Simulation summary

Compound & Symmetry & Method & Formation energy [eV per atom] & measured \\
\hline
NbO (niobium monoxide) & P-6m2 & RPA@r2SCAN & -1.59 & NbO (Pm-3m): formation enthalpy -419.7 kJ/mol (298 K) \\
BaSrW2O8 (barium strontium tungsten oxide) & I-4 & RPA@r2SCAN & -2.80 & - \\